Computed values

[r²SCAN+U] V3TaBi4O16 (space group C2): bulk modulus = 114 GPa